Compound; Space group; Method; Unscreened plasma energy of free electrons [eV]; Least unscreened plasma energy over polarisations [eV]; Lowest plasmon [eV]; Sunlight absorbed by an opaque piece [%]; Daylight through a 10 nm film [%]; Width of hyperbolic range [eV]
intermetallic ZrPt₉Al₂; P4/mmm, #123; r²SCAN; 3.52; 3.28; 21.29; 42; 11; 0.00